With HSE06, we obtain for UTi2O6 (space group C2/m) a largest spin moment on one atom of 1.634 μB.
Calculations on a neutral aluminum-on-platinum antisite in Pt$_{2}$CuAl$_{6}$ (space group Immm, No. 71) (supercell of 36 atoms) with LDA yield a density of states within about 0.4 eV of the Fermi level of 0.361 states/eV per atom.
Calculations on Ti$_{2}$Co$_{2}$NiSi$_{4}$ (space group P$\bar{3}$m1, No. 164) with MS-PBEl yield a density of states within about 0.4 eV of the Fermi level of 0.428 states/eV per atom.
With HSE06, we obtain for Y$_{5}$Ru$_{4}$Ni(110) surface (space group P4/mmm, No. 123) (film 9.5 angstroms in thickness) (remark: doubtful: it includes the strain energy of another functional's geometry) a surface energy of 1.68 J/m².
With GGA-PBEsol, we obtain for Cu substituting for Mg in MgCd3S4 (space group P3m1) (1 in 4) a substitution energy of 3.31 eV.
Calculations on Zr$_{5}$Ag(101) surface (space group P4/mmm, No. 123) (film 9.2 angstroms in thickness) with PET-OMat-S (machine-learned potential) yield a surface energy of 1.63 J/m².
With GGA-PBEsol, we obtain for Rh$_{3}$Co$_{4}$ (space group Imm2, No. 44) a theoretical band gap of 0.00 eV.
Calculations on TaAu$_{5}$(110) surface (space group C2/m, No. 12) (film 11.1 angstroms in thickness) with r²SCAN+rVV10 yield a theoretical band gap of 0.00 eV.
With HSE06, we obtain for EuPtGe(001) surface (space group P2$_{1}$3, No. 198) (film 9.7 angstroms in thickness) (remark: doubtful: the cells may differ in a second way, such as a distortion that only some of them made, so their differences needn't come from the stated change) a work function of 3.76 eV.
With r²SCAN, we obtain for the (11-20) surface of Pt2PdGe4 (space group R-3m) (9.9 Å film) a density of states within about 0.2 eV of the Fermi level of 0.394 states/eV per atom.
Calculations on HfTaW$_{2}$Si$_{2}$ (space group Fmm2, No. 42) with OFR2 (remark: doubtful: it includes the strain energy of another functional's geometry) yield an energy of formation of -0.36 eV per atom.
With LDA+U, we obtain for a 2D sheet of PuBr$_{3}$ (space group Cmcm, No. 63) (number of layers: 1) an electron affinity of 4.89 eV.